r2SCAN meta-GGA predicts that MgGe(BO<sub>3</sub>)<sub>2</sub> in R-3, rhombohedral has a magnetization M of 0.00 μB/atom.
r²SCANh predicts that PtGe<sub>15</sub>O<sub>32</sub> in C2, monoclinic has a magnetization M of 0.00 μB/atom.
DFT (PBEsol) predicts that TaGaSb in P4/nmm has a magnetization M of 0.00 μB/atom.
r2SCAN meta-GGA predicts that LiMgRuIrSi<sub>2</sub> in P222<sub>1</sub>, orthorhombic has a magnetization M of 0.00 μB/atom.
r2SCAN meta-GGA gives RbZr<sub>3</sub>CoP<sub>2</sub>S<sub>2</sub> in R-3m, rhombohedral a magnetization M of 0.00 μB/atom.
HSE06 hybrid DFT predicts that Co<sub>7</sub>AuAs<sub>16</sub>O<sub>48</sub> in C2/m, monoclinic (remark: the magnetic order is undecided) has a magnetization M of 0.03 μB/atom.
r²SCAN+rVV10 predicts that CdIn2SiP4 in I-42m has a magnetization M of 0.00 μB/atom.
r2SCAN meta-GGA predicts that elpasolite Rb<sub>2</sub>NaInF<sub>6</sub> has a magnetization M of 0.00 μB/atom.
r2SCAN meta-GGA predicts that Ba<sub>2</sub>HgTeO<sub>6</sub> in C2/m, monoclinic has a magnetization M of 0.00 μB/atom.
r2SCAN meta-GGA predicts that BaPbBi4PdTiSi12O36 in P312 has a magnetization M of 0.00 μB/atom.
r2SCAN meta-GGA predicts that hexagonal Sr4MgSiTe2Se in P63/mmc, hexagonal has a magnetization M of 0.00 μB/atom.
HSE06+D3 gives CsAl<sub>3</sub>Sb<sub>2</sub>Te<sub>2</sub> in P4<sub>2</sub>/mmc, tetragonal a magnetization M of 0.00 μB/atom.